Simulation summary

* SrY<sub>2</sub>Au<sub>2</sub> (P4/mbm): DFT (r2SCAN) average partial charge on strontium by Bader partitioning 1.05 e, average partial charge on yttrium by Bader partitioning 1.58 e, average partial charge on gold by Bader partitioning -2.10 e
* La4Mn6O19 (I23): r²SCAN+U average partial charge on lanthanum by Bader partitioning 2.24 e, average partial charge on manganese by Bader partitioning 2.01 e, average partial charge on oxygen by Bader partitioning -1.11 e
* Ti<sub>4</sub>CoGa<sub>3</sub> (Pmm2): DFT (r2SCAN) average partial charge on titanium by Bader partitioning 1.18 e, average partial charge on cobalt by Bader partitioning -1.31 e, average partial charge on gallium by Bader partitioning -1.14 e
* C8H10 (P21/c): r²SCAN+rVV10 average partial charge on carbon by Bader partitioning -0.03 e, average partial charge on hydrogen by Bader partitioning 0.03 e
* Hf<sub>4</sub>GaP (P4/mcc): DFT (r2SCAN) average partial charge on hafnium by Bader partitioning 0.78 e, average partial charge on gallium by Bader partitioning -1.47 e, average partial charge on phosphorus by Bader partitioning -1.67 e
* Cd<sub>2</sub>Si<sub>2</sub>As<sub>3</sub>P (C2): DFT (r2SCAN) average partial charge on cadmium by Bader partitioning 0.60 e, average partial charge on silicon by Bader partitioning 1.55 e, average partial charge on arsenic by Bader partitioning -0.98 e, average partial charge on phosphorus by Bader partitioning -1.35 e
* ThCr4Al8 (I4/mmm): DFT (r2SCAN) average partial charge on thorium by Bader partitioning 1.45 e, average partial charge on chromium by Bader partitioning -0.45 e, average partial charge on aluminum by Bader partitioning 0.04 e
* copper dibromide (C2/m): r²SCAN+U+rVV10 average partial charge on copper by Bader partitioning 0.81 e, average partial charge on bromine by Bader partitioning -0.40 e